Simulation summary

formula, symmetry, functional, remark, result, lab value
BaNiO3, Pnma, r2SCAN+U, -, crystallographic density Dx 6.12 g/cm^3; energy relative to competing phases -70 meV atom⁻¹, -
orthorhombic Th2Co2In, #65, r2SCAN, -, B0 101 GPa, -
GaRe3N6, P6322, HSE06, -, theoretical Eg^dir 0.98 eV; theoretical energy gap including spin-orbit interaction 0.95 eV, -
monoclinic Sn3Ge(PO4)4, #4, r2SCAN, -, crystallographic density Dx 4.21 g/cm^3; energy relative to competing phases 8 meV atom⁻¹; cohesive energy Ec 5.13 eV per atom, -
Ni2TiGe, Fm-3m, r2SCAN, -, theoretical energy band gap 0.00 eV, -
trigonal SrAl2C2, #164, r2SCAN, -, crystallographic density Dx 3.89 g/cm^3; energy relative to competing phases -4 meV atom⁻¹; cohesive energy Ec 5.07 eV per atom, -
antiperovskite Sr3SnO, Pm-3m, "the study of doping limits (r2SCAN+rVV10, against HSE06's band edges)", -, n-type doping limit (E_CBM − EF) -0.63 eV; p-type doping limit relative to the valence band maximum -1.27 eV; lower of the n-type and p-type doping limits -1.27 eV, -
triclinic AgVP2Se6, #1, r2SCAN+rVV10, -, theoretical energy band gap 0.52 eV, -
orthorhombic ordered In0.25Al0.75N, #31, HSEsol, -, magnetic moment 0.00 Bohr magnetons per atom, -
trigonal Ba6AgS5, #164, r2SCAN+rVV10, -, B0 40 GPa, -
monoclinic TlAlS2, #15, r2SCAN, -, V/N 25.1 A^3/atom, -
orthorhombic Co3AlSi5, #44, r2SCAN, -, V/N 12.9 A^3/atom, -
RbTi10O2N9, R-3m, r2SCAN, -, V/N 10.1 A^3/atom, -
tetragonal AgBiF4, #123, r2SCAN0, -, theoretical energy band gap 4.95 eV, -
In2SnS4, Pnma, r2SCAN+rVV10, -, crystallographic density Dx 5.14 g/cm^3; energy relative to competing phases 15 meV atom⁻¹; cohesive energy Ec 3.69 eV per atom, "In11Sn5.5S22 (alloy): density = 4.99 g/cm³ (single crystal, monoclinic, a = 1563.6 pm cell, X-ray)"
Ca5SnTe6, P-3m1, HSE06+D3, -, theoretical energy band gap 1.59 eV, -
tetragonal Ra2InSb2F, #132, r2SCAN+rVV10, -, V/N 34.4 A^3/atom, -
BaMg16Zn15Te32, I-42m, r2SCAN, -, V/N 31.9 A^3/atom, -
monoclinic Cs2Ir5O10, #12, r2SCAN, the magnetic order is undecided, maximum local moment m_max 0.29 μB; magnetic polarization J 0.12 T; abs(P(EF)) 64 %; energy change from FM to the most stable non-FM ordering 0.0 meV per magnetic atom, -
monoclinic Cd2SbBr2, #4, r2SCAN, -, B0 25 GPa, -
orthorhombic Sr2MgGeO5, #46, r2SCAN, -, magnetic moment 0.00 Bohr magnetons per atom, -
orthorhombic Ca5In2Sb6, #55, r2SCAN+rVV10, -, magnetic moment 0.00 Bohr magnetons per atom, -
tetragonal ThRu2Si2, #139, HSE06, -, theoretical energy band gap 0.00 eV, -
monoclinic Y3Ni2, #12, r2SCAN, -, B0 61 GPa, -